Calculations on ZrNbGe [I4/mmm] with phonons alone in r2SCAN, at 300 K yield a mean free path of conduction electrons at 300 K with the r2SCAN meta-GGA of 8.8 nm. With phonons alone in r2SCAN, at 300 K, we obtain for InLi₂Sn₄ [P4/mbm] a mean free path of conduction electrons at 300 K with the r2SCAN meta-GGA of 7.0 nm. Calculations on LiGa2Al2 [I4/mmm] with phonons alone in r2SCAN, at 300 K yield a mean free path of conduction electrons at 300 K with the r2SCAN meta-GGA of 18.1 nm. With phonons alone in r2SCAN, at 300 K, we obtain for rock-salt HfN a mean free path of conduction electrons at 300 K with the r2SCAN meta-GGA of 4.4 nm. With phonons alone in r2SCAN, at 300 K, we obtain for BCaPt₂ [P6₂22] a mean free path of conduction electrons at 300 K with the r2SCAN meta-GGA of 3.4 nm. With phonons alone in r2SCAN, at 300 K, we obtain for Ca₄Na [P6₃/mmc] a mean free path of conduction electrons at 300 K with the r2SCAN meta-GGA of 20.8 nm. With phonons alone in r2SCAN, at 300 K, we obtain for IrLaSb₂ [P4/nmm] a mean free path of conduction electrons at 300 K with the r2SCAN meta-GGA of 6.4 nm. With phonons alone in r2SCAN, at 300 K, we obtain for AsRuZr [P-62m] a mean free path of conduction electrons at 300 K with the r2SCAN meta-GGA of 0.9 nm. Calculations on Y3GaN [Pm-3m] with phonons alone in r2SCAN, at 300 K yield a mean free path of conduction electrons at 300 K with the r2SCAN meta-GGA of 8.6 nm. With phonons alone in r2SCAN, at 300 K, we obtain for Ag₃LaY₂ [P-3m1] a mean free path of conduction electrons at 300 K with the r2SCAN meta-GGA of 4.7 nm. With phonons alone in r2SCAN, at 300 K, we obtain for BaIr₂Si₂ [I4/mmm] a mean free path of conduction electrons at 300 K with the r2SCAN meta-GGA of 17.6 nm. With phonons alone in r2SCAN, at 300 K, we obtain for Al₂C₂Sc [P-3m1] a mean free path of conduction electrons at 300 K with the r2SCAN meta-GGA of 8.1 nm. With phonons alone in r2SCAN, at 300 K, we obtain for Rh₂ScTl [Fm-3m] a mean free path of conduction electrons at 300 K with the r2SCAN meta-GGA of 29.8 nm. Calculations on Al₂GaRu₂ [I4mm] with phonons alone in r2SCAN, at 300 K yield a mean free path of conduction electrons at 300 K with the r2SCAN meta-GGA of 17.9 nm. With phonons alone in r2SCAN, at 300 K, we obtain for C₅Tc₂Ti₄ [P-3m1] a mean free path of conduction electrons at 300 K with the r2SCAN meta-GGA of 3.9 nm. Calculations on AuCuSn₂ [P-3m1] with phonons alone in r2SCAN, at 300 K yield a mean free path of conduction electrons at 300 K with the r2SCAN meta-GGA of 13.2 nm.